Q: What does MACE-MPA-0 (machine-learned potential) give for Cd2 Ga1 In1 O5 in P6₃/mmc ((101̄0) biaxial strain, ε = -0.8%)?
A: The energy difference ΔE with respect to the unstrained lattice is 0.962 meV per atom and the average in-plane normal stress (+ tensile, − compressive) is -1.362 GPa.

Task: estimate the EAM (force field) result for Ag1 Cu2 Ni1 in P2 (+4.5% biaxial strain parallel to (001), zero out-of-plane strain).
Answer: energy difference ΔE with respect to the unstrained lattice 40.67 meV per atom and average in-plane normal stress (+ tensile, − compressive) 9.777 GPa

Q: What does DFT-PBE give for Al1 As5 Ga6 P2 in Cm (+0.5% [100] uniaxial strain)?
A: The energy difference ΔE with respect to the unstrained lattice is 0.126 meV per atom and the longitudinal stress in uniaxial tension (+) or compression (−) is 0.421 GPa.

Q: What does DFT-PBEsol give for ordered Hg₀.₅Zn₀.₅Al₃ in P4/mmm ((110) biaxial strain, ε = +2.4%) (remark: doubtful)?
A: The energy difference ΔE with respect to the unstrained lattice is 5.255 meV per atom.

Q: What does DFT-PBEsol give for Cd1 Mg2 O4 Zn1 in Amm2 ((001) biaxial strain, ε = -2.4%)?
A: The energy difference ΔE with respect to the unstrained lattice is 9.040 meV per atom and the average in-plane normal stress (+ tensile, − compressive) is -4.451 GPa.

Task: estimate the PET-MAD-S 1.6+D3(BJ) (machine-learned potential) result for Hf1 Mo1 O5 in Pm (-4.5% [100] uniaxial strain).
Answer: energy difference ΔE with respect to the unstrained lattice 11.93 meV per atom and longitudinal stress in uniaxial tension (+) or compression (−) -6.342 GPa

Task: estimate the hybrid DFT (HSE06) result for O1 S3 Zn4 in P3m1 ((0001) biaxial strain, ε = +2%) (remark: doubtful: it includes the strain energy of another functional's geometry).
Answer: energy difference ΔE with respect to the unstrained lattice -1.933 meV per atom

Task: estimate the DFT-PBE result for 2H-AlN ((0001) biaxial strain, ε = +0.75%).
Answer: energy difference ΔE with respect to the unstrained lattice 1.585 meV per atom and average in-plane normal stress (+ tensile, − compressive) 3.267 GPa

Task: estimate the EAM (force field) result for Fe1 Ni1 Pd1 Pt1 in Pmmm ((010) biaxial strain, ε = -4.5%).
Answer: energy difference ΔE with respect to the unstrained lattice 35.27 meV per atom and average in-plane normal stress (+ tensile, − compressive) -10.61 GPa

Task: estimate the SevenNet-l3i5 (machine-learned potential) result for C1 Ge1 Si1 Sn1 in Pmn2₁ (-3% [100] uniaxial strain).
Answer: energy difference ΔE with respect to the unstrained lattice 7.406 meV per atom and longitudinal stress in uniaxial tension (+) or compression (−) -4.634 GPa

Q: What does EAM (force field) give for Fe7 Ni1 in Im3̄m (+3% [110] uniaxial strain, lateral dimensions fixed)?
A: The energy difference ΔE with respect to the unstrained lattice is 9.074 meV per atom and the longitudinal stress in uniaxial tension (+) or compression (−) is 8.037 GPa.

Task: estimate the MACE-MPA-0 (machine-learned potential) result for Pt1 Si1 Ti1 in Pnma ((100) biaxial strain, ε = +1.2%).
Answer: energy difference ΔE with respect to the unstrained lattice 4.418 meV per atom and average in-plane normal stress (+ tensile, − compressive) 3.869 GPa